[r2SCAN+rVV10 on rescaled r2SCAN geometries] tungsten in Pm-3n, #223, P–vacancy complex, energetically most favorable W site, P adjacent to 10 W (remark: not checked against measurements): binding energy of interstitial phosphorus to the vacancy excluding ZPE (positive for attraction) = 6.91 eV, energy released when the vacancy captures an interstitial P atom (positive if exothermic, with r²SCAN zero-point correction) = 6.95 eV
[r2SCAN+rVV10 on rescaled r2SCAN geometries] trinickel aluminide in Pm-3m, #221, P at a vacancy trap on the Ni sublattice, P coordinated by 8 Ni and 4 Al (remark: not checked against measurements; run without spin, though r2SCAN would give the crystal moments): binding energy of interstitial phosphorus to the vacancy excluding ZPE (positive for attraction) = 3.38 eV, energy released when the vacancy captures an interstitial P atom (positive if exothermic, with r²SCAN zero-point correction) = 3.43 eV